We ran r²SCAN on Al4Ga4La3 (No. 71) and found that its interband ε_2 at 3 eV is 18 and its interband ε_2 at 5 eV is 7.8.
When Zn2Hf (No. 189) is calculated with r²SCAN, the interband ε_2 at 3 eV is 17 and the interband ε_2 at 5 eV is 9.5.
We ran r²SCAN on In9Sn2Bi (P4/mmm) and found that its interband ε_2 at 3 eV is 7.6 and its interband ε_2 at 5 eV is 1.4.
When CoLaP (No. 194) is calculated with r²SCAN, the interband ε_2 at 0.5 eV is 74, the interband ε_2 at 0.75 eV is 33, the interband ε_2 at 1 eV is 31, the interband ε_2 at 1.25 eV is 21, the interband ε_2 at 1.5 eV is 18 and the interband ε_2 at 2 eV is 9.6.
When PdTi6S12 (C2/m) is calculated with r²SCAN, the interband ε_2 at 3 eV is 6.2 and the interband ε_2 at 5 eV is 8.9.
We ran r²SCAN on Sn3Sc7C2 (No. 65) and found that its interband ε_2 at 3 eV is 15 and its interband ε_2 at 5 eV is 9.5.
When SnNiSc2 (No. 11) is calculated with r²SCAN, the interband ε_2 at 0.5 eV is 33, the interband ε_2 at 0.75 eV is 36, the interband ε_2 at 1 eV is 47, the interband ε_2 at 1.25 eV is 30, the interband ε_2 at 1.5 eV is 23 and the interband ε_2 at 2 eV is 16.
When Gd2Sr2Ge2O (No. 139) is calculated with r²SCAN, the interband ε_2 at 3 eV is 8.6 and the interband ε_2 at 5 eV is 5.6.
We ran r²SCAN on Ga4Mg (No. 139) and found that its interband ε_2 at 0.5 eV is 42, its interband ε_2 at 0.75 eV is 56, its interband ε_2 at 1 eV is 38, its interband ε_2 at 1.25 eV is 23, its interband ε_2 at 1.5 eV is 37 and its interband ε_2 at 2 eV is 49.
When Al2Cu2Ni (No. 15) is calculated with r²SCAN, the interband ε_2 at 0.5 eV is 56, the interband ε_2 at 0.75 eV is 34, the interband ε_2 at 1 eV is 33, the interband ε_2 at 1.25 eV is 18, the interband ε_2 at 1.5 eV is 12 and the interband ε_2 at 2 eV is 12.
We ran r²SCAN on CuPd6Te (No. 12) and found that its interband ε_2 at 3 eV is 11 and its interband ε_2 at 5 eV is 5.7.
When Cu4KS3 (No. 123) is calculated with r²SCAN, the interband ε_2 at 3 eV is 1.5 and the interband ε_2 at 5 eV is 8.8.